First-principles data

1. monoclinic HfO2, palladium replacing hafnium (PdHf), ground-state configuration in each charge state: HSE06 hybrid DFT (remark: not checked against measurements) trap level E_t − E_v (−/2−) 2.45 eV, d(E_T − E_V)/dp, -1/-2 level 16 meV/GPa, pressure dependence of the (-1/-2) level depth below E_C, d(E_C − E_T)/dP -15 meV/GPa